Calculations on Ga2BN3 in Imm2 with GAM yield a theoretical E_g^dir of 2.633 eV.